{"compound": "SnHfSr2O6", "space_group": "P4/mmm", "method": "PBEsol", "remark": "doubtful", "hole effective mass (harmonic mean over directions) [m_e]": 1.287}